Computed values

We ran r²SCAN on orthorhombic GeSi₂O₂ (P222₁, no. 17) and found that its formation energy is -1.75 eV/atom.
We ran r²SCAN on monoclinic CrGa₄Ge (C2/m, no. 12) and found that its formation energy is -0.04 eV/atom.
When triclinic MnInO(AsO₄) (P-1, no. 2) is calculated with r²SCAN+U+rVV10, the formation energy is -1.80 eV/atom.
When triclinic La₂AlWN₅ (P-1, no. 2) is calculated with r²SCAN, the formation energy is -1.40 eV/atom.
We ran r²SCAN+rVV10 on rhombohedral Ag₂Ge₂RuS₅ (R-3m, no. 166) and found that its formation energy is -0.19 eV/atom.
When CuIrO2 (P-1) is calculated with r²SCAN, the formation energy is -0.64 eV/atom.
When Hf4N3 (R3m) is calculated with r²SCAN, the formation energy is -1.64 eV/atom.
When monoclinic Cd₂VO₃(PO₄) (P2₁, no. 4) is calculated with r²SCAN, the formation energy is -2.17 eV/atom.
We ran r²SCAN on monoclinic Al₂WN₄ (P2₁/c, no. 14) and found that its formation energy is -1.01 eV/atom.
When orthorhombic Nb₃InBi (Pmma, no. 51) is calculated with r²SCAN+rVV10, the formation energy is 0.06 eV/atom.
We ran r²SCAN+rVV10 on Be(NO3)2 (I-42d) and found that its formation energy is -0.83 eV/atom.
We ran r²SCAN on orthorhombic Cu₃PSe₂S₂ (Pmn2₁, no. 31) and found that its formation energy is -0.27 eV/atom.
When Ge3O5 (P21/c) is calculated with r²SCAN, the formation energy is -1.67 eV/atom.
When triclinic WSb₂Se₅ (P1, no. 1) is calculated with r²SCAN+rVV10, the formation energy is -0.37 eV/atom.
When triclinic Au₂SbI (P-1, no. 2) is calculated with r²SCAN+rVV10, the formation energy is -0.08 eV/atom.
We ran r²SCAN+rVV10 on triclinic LaAg₃SnO₅ (P1, no. 1) and found that its formation energy is -1.61 eV/atom.
In experiments on SiI4 (Pa-3), the formation enthalpy is -189.5 kJ/mol (298 K). We ran r²SCAN on SiI4 (Pbcn) and found that its formation energy is -0.43 eV/atom.
We ran r²SCAN on trigonal Ga₂SiO₃ (P-31m, no. 162) and found that its formation energy is -1.82 eV/atom.
We ran r²SCAN on tetragonal MoCo (P4/mmm, no. 123) and found that its formation energy is 0.10 eV/atom.
We ran r²SCAN on tetragonal CaAgBi₂ (P4/nmm, no. 129) (ISPIN = 1) and found that its formation energy is -0.43 eV/atom.
We ran r²SCAN+U on orthorhombic Mn₂IrO₆ (Pbcn, no. 60) and found that its formation energy is -1.52 eV/atom.
We ran HSE on AlGe3N5 (P21) and found that its formation energy is -0.36 eV/atom.
We ran r²SCAN+rVV10 on triclinic C₈HS (P1, no. 1) (ISPIN = 1) and found that its formation energy is 0.00 eV/atom.
When triclinic ScSi₂O₆ (P-1, no. 2) is calculated with r²SCAN, the formation energy is -3.08 eV/atom.
When orthorhombic Zn₄TiO₅ (Cmc2₁, no. 36) is calculated with r²SCAN+U, the formation energy is -1.98 eV/atom.
We ran r²SCAN on monoclinic InTi₄N₅ (C2/m, no. 12) and found that its formation energy is -1.56 eV/atom.
We ran r²SCAN+rVV10 on triclinic AuSbS₃ (P-1, no. 2) and found that its formation energy is -0.15 eV/atom.
We ran r²SCAN on Sr5MnO6 (Pca21) and found that its formation energy is -2.74 eV/atom.
We ran r²SCAN+rVV10 on Li5AsO (Pnma) and found that its formation energy is -1.29 eV/atom.
When orthorhombic GaSnNO₄ (Pmn2₁, no. 31) is calculated with r²SCAN+rVV10, the formation energy is -1.58 eV/atom.
We ran r²SCAN+rVV10 on triclinic Mg₂Ga₂PN₅ (P1, no. 1) and found that its formation energy is -0.97 eV/atom.
When trigonal Ag₂MnSe₃S (P3m1, no. 156) is calculated with r²SCAN+rVV10, the formation energy is -0.31 eV/atom.